Calculated properties

When Rb2Mg2PBi (P4mm) is calculated with PET-MAD-S 1.6 (machine-learned potential), the elastic constant C44 is 12.79 GPa, the Poisson's ratio (Hill average) is 0.202, the longitudinal speed of sound in a polycrystal is 3.349 km/s, the transverse speed of sound in a polycrystal is 2.047 km/s and the elastic Debye temperature is 214.4 K.

When Au5AgCd2 (I4/mmm) is calculated with PET-OMAD-S (machine-learned potential), the elastic constant C44 is 29.42 GPa, the highest zone-centre vibration of the computed cell is 158.2 cm⁻¹, the Poisson's ratio (Hill average) is 0.414, the longitudinal speed of sound in a polycrystal is 3.164 km/s, the transverse speed of sound in a polycrystal is 1.210 km/s and the elastic Debye temperature is 157.7 K.